DFT results

vdW-DF2 gives monoclinic BaLaFeSnO6 in Pc, no. 7 (spins antiparallel between neighbouring (001) planes) (remark: doubtful: it includes the strain energy of another functional's geometry) an energy relative to the ferromagnetic start of -63.65 meV per Fe atom.
AM05 predicts that hexagonal Fe6BP2 in P-62m, no. 189 (without spin polarization) (remark: doubtful: it includes the strain energy of another functional's geometry) has an energy relative to the ferromagnetic start of 99.84 meV per Fe atom.
SOGGA predicts that La2FePdGe4 in Amm2 (no spin) (remark: doubtful: it includes the strain energy of another functional's geometry) has an energy relative to the ferromagnetic start of -128.7 meV per Fe atom.
WC gives hexagonal Fe6AlGe in P-6m2, no. 187 (without spin polarization) (remark: doubtful: it includes the strain energy of another functional's geometry) an energy relative to the ferromagnetic start of 239.5 meV per Fe atom.
vdW-DF-cx predicts that Cd3Y4Fe2 in P2/m (no spin) (remark: doubtful: it includes the strain energy of another functional's geometry) has an energy relative to the ferromagnetic start of 74.73 meV per Fe atom.
LDA gives FeS6F2 in P-1 (spins alternating (010) planes) (remark: doubtful: it includes the strain energy of another functional's geometry) an energy relative to the ferromagnetic start of 2.15 meV per Fe atom.
r²SCAN predicts that monoclinic Fe8Al2Si in C2/m, no. 12 (spins antiparallel between neighbouring (010) planes) (remark: doubtful: it includes the strain energy of another functional's geometry) has an energy relative to the ferromagnetic start of 192.7 meV per Fe atom.
WC gives rhombohedral FeAu in R-3m, no. 166 (without spin polarization) (remark: doubtful: it includes the strain energy of another functional's geometry) an energy relative to the ferromagnetic start of 689.0 meV per Fe atom.
r²SCAN predicts that BaLaFe2O5 in P4/mmm (spins alternating (001) planes) (remark: doubtful: it includes the strain energy of another functional's geometry) has an energy relative to the ferromagnetic start of 54.04 meV per Fe atom.
rMS-RPBEl gives orthorhombic FeSnPb in Ima2, no. 46 (spins antiparallel between neighbouring (110) planes) (remark: doubtful: it includes the strain energy of another functional's geometry) an energy relative to the ferromagnetic start of 140.0 meV per Fe atom.
r²SCAN gives CdFeC2O6 in R-3 (spins alternating (0001) planes) (remark: doubtful: the cells may be in different spin or electronic states, so their differences needn't come from the stated change) an energy relative to the ferromagnetic start of 0.96 meV per Fe atom.
HSE gives Sr2FeAsO6 in I4/m (spins alternating (001) planes) (remark: doubtful: it includes the strain energy of another functional's geometry) an energy relative to the ferromagnetic start of -29.98 meV per Fe atom.